r2SCAN predicts that Sr3TiGe2O9 in P-3m1 has an rms vibrational amplitude of strontium along a single axis at T = 298 K of 0.071 Å, an rms vibrational amplitude of titanium along a single axis at T = 298 K of 0.056 Å, an rms vibrational amplitude of germanium along a single axis at T = 298 K of 0.050 Å and an rms vibrational amplitude of oxygen along a single axis at T = 298 K of 0.078 Å. r2SCAN + SOC gives electrons in the conduction band of La2OS2 in P21/c an absolute Seebeck coefficient S(T = 900 K) at doping level N = 1e+18 cm⁻³ of -768 μV K⁻¹, an absolute Seebeck coefficient S(T = 900 K) at doping level N = 1e+19 cm⁻³ of -570 μV K⁻¹, an absolute Seebeck coefficient S(T = 900 K) at doping level N = 1e+20 cm⁻³ of -371 μV K⁻¹ and an absolute Seebeck coefficient S(T = 900 K) at doping level N = 1e+21 cm⁻³ of -172 μV K⁻¹. r2SCAN + SOC predicts that TiAg4Se4 in I-42m (remark: The undoped crystal's own electrons and holes change the coefficient by 10 μV/K or more up to 10¹⁸ per cm³ at 900 K, and the second set's often at heavier doping and lower temperature too. Those values hang on the gap, and on giving electrons and holes the same relaxation time. r2SCAN usually makes a gap too narrow. HSE06 gives these bands a gap of 1.92 eV) has a σaa/τ at zero doping and T = 600 K of 4.7e-05 ×10¹⁸ per Ω m s, a σaa/τ at zero doping and T = 900 K of 0.0051 ×10¹⁸ per Ω m s, an intrinsic electrical conductivity in the c direction divided by the relaxation time at 600 K of 8.2e-06 ×10¹⁸ per Ω m s and an intrinsic electrical conductivity in the c direction divided by the relaxation time at 900 K of 0.0012 ×10¹⁸ per Ω m s. r2SCAN predicts that PtSi3As2 in P1 (remark: signs depend on the cell's orientation) has a frequency-doubling coefficient d16 of -117 pm/V, a frequency-doubling coefficient d12 of -76.0 pm/V, a frequency-doubling coefficient d14 of 66.6 pm/V, a frequency-doubling coefficient d22 of -46.1 pm/V, a frequency-doubling coefficient d11 of 34.5 pm/V and a frequency-doubling coefficient d23 of -31.5 pm/V.